DFT results

Crystal; Symmetry; System; Method; Remark; Reciprocal of the direction-averaged inverse hole effective mass [m0]
W3MoO12; I4mm; -0.75% biaxial strain in the (100) plane; DFT (PBEsol); doubtful; 1.663
Sr3HfTi2O9; P4/mmm; ε_biax = -1% in the (100) plane; DFT (PBEsol); doubtful; 1.207